DFT results

Co2 Fe6 Mn1 (space group R-3)
functional: vdW-DF2
magnetic moment per atom: 2.16 μB/atom

RaSrBr4 (space group R-3m), neutral Ra vacancy, 24-atom cell, from the pure elements
functional: PBEsol
remark: doubtful
defect formation energy: 8.65 eV

C1 V2 (space group P-3m1), Br_C defect, sublattice concentration 1/9
functional: HSE06
electronic density of states near the Fermi level (within about 0.4 eV): 0.454 states/eV per atom

Ga2 La1 Y1 (space group I4/mmm)
functional: r2SCAN
electronic density of states near the Fermi level (within about 0.4 eV): 0.475 states/eV per atom

Bi1 Mg5 Rh6 (space group Cmmm)
functional: PET-OMAD-S (machine-learned potential)
remark: without LO-TO splitting
top zone-centre optical mode: 325 1/cm

Co1 Mo6 Ti1 (space group C2/m)
functional: PBEsol
electronic density of states near the Fermi level (within about 0.4 eV): 0.918 states/eV per atom
spin polarization around the Fermi energy: -3.64 %
maximum local spin moment: 1.334 Bohr magnetons

B1 Ga1 P2 (space group P-4m2)
functional: PBEsol
calculated widest band gap in the vicinity of the Fermi level: 0.230 eV
calculated energy gap between occupied and unoccupied states: 0.230 eV

Ge2 Ni2 Pd1 Ti1 (space group P4mm), Ga_Ge defect (next to 4 Ni, 4 Pd and 1 Ti), sublattice concentration 1/8
functional: optB88-vdW
remark: doubtful: it includes the strain energy of another functional's geometry
substitution energy E_sub: -0.05 eV